First-principles data

Ga2CoMgLa (space group P4/mmm) | r2SCAN | electric field gradient (EFG) V_zz at lanthanum nuclei -0.96 ×10²¹ V/m² | La quadrupolar asymmetry parameter η_Q 0.00 | magnitude of the La quadrupole coupling constant 4.76 MHz | frequency of the uppermost La NQR line 1.02 MHz | electric field gradient (EFG) V_zz at magnesium nuclei -2.91 ×10²¹ V/m² | Mg quadrupolar asymmetry parameter η_Q 0.00